hydroxylated m-HfO2(-111) with terminal and bridging OH coverages of 2.3 and 2.3 nm⁻², Si atom (in C4H12NSi; bonded to 2 H and N, and to O of the surface) of the adsorbed product of the step O-H* + SiH2(NEt2)2 → O-SiH2(NEt2)* + HNEt2, coverage 0.76 × 10¹⁴ cm⁻² by PBEsol ΔSCF on r2SCAN+rVV10 geometries (remark: not checked against measurements; the product may have lower forms) → Si 2p3/2 core-level binding-energy shift relative to Si bonded to 2 H and 2 N in gaseous SiH2(NEt2)2 0.00 eV
pristine p(2×2)-reconstructed Ge(100) with buckled dimers, Si atom (in Cl5Si2; bonded to 3 Cl and Si) of reacted Si2Cl6 (split into Cl5Si2 (on Ge) and Cl (on Ge)), coverage 0.78 × 10¹⁴ cm⁻² by r2SCAN ΔSCF on r2SCAN+rVV10 geometries (remark: not checked against measurements; other products may be lower) → ΔEB(Si 2p3/2) relative to Si coordinated by 3 Cl and one Si in Si2Cl6 gas -1.61 eV, ΔBE_initial-state(Si 2p3/2) vs. Si bonded to 3 Cl and Si in Si2Cl6(g) -0.05 eV, Si 2p3/2 final-state shift vs. Si with 3 Cl and one Si as nearest neighbors in Si2Cl6 vapor -1.56 eV
bare TiN(100) surface, Si atom (in CH3Cl2Si; bonded to C and 2 Cl, and to Ti of the surface) of reacted SiMeCl3 (split into CH3Cl2Si (on Ti) and Cl (on Ti)), coverage 0.86 × 10¹⁴ cm⁻² by PBEsol ΔSCF on r2SCAN+rVV10 geometries (remark: not checked against measurements; other products may be lower) → core-level Si 2p3/2 binding-energy shift (relative to Si bonded to C and 3 Cl in gaseous SiMeCl3, after adding the adsorbate-free surface's work function) -4.93 eV
bare Cu2O(111) surface, Si atom (in H2ISi; bonded to 2 H and I, and to O of the surface) of reacted SiH2I2 (split into H2ISi (on Cu and O) and I (on Cu)), coverage 0.81 × 10¹⁴ cm⁻² by HSE06 ΔSCF on r2SCAN+rVV10 geometries (remark: not checked against measurements; another termination may be more stable; the surface is metastable, as it has a lower form; includes a rearrangement of the slab; other products may be lower; less sure, as electrons probably drifted into a level that the hole pulls down) → Si 2p3/2 core-electron binding energy shift (ΔCEBE) from Si attached to 2 H and 2 I in an isolated SiH2I2 molecule -0.86 eV
Ru(0001), with a full layer of H in fcc hollows, Si atom (bonded to H and N, and to 3 Ru of the surface) of intact adsorbed SiH3(NMe2), coverage 0.99 per nm² by PBEsol ΔSCF on r2SCAN+rVV10 geometries (remark: not checked against measurements) → core-level Si 2p3/2 binding-energy shift (relative to Si bonded to 3 H and N in gaseous SiH3(NMe2), after adding the adsorbate-free surface's work function) -1.19 eV
bare GaN(10-10) surface, Si atom (bonded to 3 H and N) of intact adsorbed SiH3(NiPr2), coverage 1.01 × 10¹⁴ cm⁻² by PBEsol ΔSCF on r2SCAN+rVV10 geometries (remark: not checked against measurements; at best metastable, as a reacted form is lower) → Si 2p3/2 XPS chemical shift vs. the Si atom bonded to 3 H and N in the free SiH3(NiPr2) molecule 0.15 eV
clean Si0.5Ge0.5(100)-p(2×2) with buckled dimers, Si atom (in Cl3Si; bonded to 3 Cl, and to Ge of the surface) of reacted SiCl4 (split into Cl3Si (on Ge) and Cl (on Si)), coverage 0.82 × 10¹⁴ cm⁻² by r2SCAN ΔSCF on r2SCAN+rVV10 geometries (remark: not checked against measurements; one random arrangement of the alloy; other products may be lower) → Si 2p3/2 CLS relative to Si coordinated to 4 Cl in an isolated SiCl4 molecule -2.91 eV, initial-state component of the Si 2p3/2 binding energy shift with respect to Si coordinated by 4 Cl atoms in gaseous SiCl4 -0.77 eV, screening contribution to the Si 2p3/2 binding energy shift with respect to Si bound to 4 Cl atoms in gaseous SiCl4 -2.14 eV
α-cristobalite SiO2(101) surface with 2.4 OSi(CH3)3 and 2.4 OH groups per nm², Si atom (in F2Si; bonded to 2 F, and to C and Si of the surface) of reacted SiF2 (turned into CH3F2Si (with CH3 from the slab, on Si)), coverage 0.61 × 10¹⁴ cm⁻² by PBEsol ΔSCF on r2SCAN+rVV10 geometries (remark: not checked against measurements; one of several forms of this termination; other products may be lower) → Si 2p3/2 CLS relative to Si coordinated to 2 F in an isolated SiF2 molecule -3.35 eV
hydroxylated w-ZnO(0001) with a bridging OH coverage of 5.6 nm⁻², Si atom (in SiH3; bonded to 3 H, and to O of the surface) of reacted SiH4 (split into SiH3 (on O) and H (on Zn)), coverage 0.92 × 10¹⁴ cm⁻² by PBEsol ΔSCF on r2SCAN+rVV10 geometries (remark: not checked against measurements; the slab has an unscreened polarization field; other products may be lower) → Si 2p3/2 CLS relative to Si coordinated to 4 H in an isolated SiH4 molecule -3.24 eV
clean β-Si3N4(0001) surface, Si atom (in C2H7Si; bonded to H and 2 C, and to N of the surface) of reacted SiHMe3 (split into C2H7Si (on N and Si) and CH3 (on Si)), coverage 0.67 × 10¹⁴ cm⁻² by PBEsol ΔSCF on r2SCAN+rVV10 geometries (remark: not checked against measurements; the surface is metastable, as it has a lower form; other products may be lower) → core-level Si 2p3/2 binding-energy shift (relative to Si bonded to H and 3 C in gaseous SiHMe3) 1.20 eV